compound; functional; closest C(ads)–Ru(surf) contact [Å]; longest C–C bond in the adsorbed species [Å]; d_max(C-H) within the adsorbate [Å]
CH3CH2C* on Ru(10-15); rev-vdW-DF2; 2.15; 1.53; 1.12